[HSE06 on r2SCAN geometries] gallium arsenide (space group F-43m), H interstitial at the Ga core of the perfect 60° dislocation, Burgers vector 1/2⟨110⟩, line along ⟨110⟩, glide plane (111), core structure: glide set, with a 5/7 ring and a single period, one defect per 16.0 Å of line (remark: not checked against measurements; includes the potential of a charged line, which depends on the cell): core-site defect level (+1/-1) above bulk Ev = 0.39 eV